Simulation summary

orthorhombic Ta3N5, Ag on the Ta site (Ag_{Ta}), 8f site, 6-fold N coordination, ⟨d⟩ = 2.09 Å
functional: r²SCAN
Q_Bader(Ag), q = +4: 0.95 e
Q_Bader(Ag), q = +2: 0.54 e
Q_Bader(Ag), q = -3: 0.79 e
Q_Bader(Ag), q = -4: 0.57 e